1. O vacancy near the interface between amorphous Al2O3 and monolayer MoS2, Al2O3 on top, a-Al2O3 side, 2.8 Å from interface 2, site with 3 Al nearest neighbors: TASK (remark: one site in one model; shallow levels aren't counted; a nearby site is lower; a lower state of another sort isn't counted; a lower structure may be missing) stable charge across the gap of monolayer MoS2 2 e